Mg-Zr codoped zincblende AlN with 12.5% and 12.5% of the cations replaced, respectively, stress-free, one quasi-random Al36Mg6Zr6N48 cell / HSE06 on r2SCAN+rVV10 geometries (remark: not checked against measurements) / highest filled level relative to the wurtzite phase's (aligned at the anions) -0.35 eV / lowest empty level relative to the wurtzite phase's (aligned at the anions) -0.14 eV